First-principles data

PBEsol predicts that the band of the symmetric Si-C stretch of CH3 bonded to Si (mixed with the motion of the slab's own bonds; 4 modes per cell) on α-cristobalite SiO2(101) with OSi(CH3)3 and OH surface densities of 2.4 and 2.4 nm⁻², respectively (cell area 1.6 nm²) (remark: not checked against measurements; one of several forms of this termination; less sure, as it couples to atoms that were held; rough, from few k-points) has an IR intensity per cell summed over both in-plane directions of 15 km/mol.
PBEsol predicts that the band of the Si-H stretch of SiH bonded to three Si (2 modes per cell) at the reacting site after the step H* + H* → H2(g) (with one atom from each of two neighbouring top atoms that aren't dimerised (SiH-H and SiH-H); each site atom also has an outer H) on H-terminated Si(001)-(2×1) (cell area 2.4 nm²) (remark: not checked against measurements; the product may have lower forms; rough, from few k-points) has an IR intensity per cell summed over both in-plane directions of 37 km/mol.